At the r²SCAN+rVV10 level, SrCaAsCl (#160) shows a formation energy relative to the convex hull of 35 meV per atom, an E_coh per atom of 4.10 eV per atom and a ρ of 3.48 g/cm3.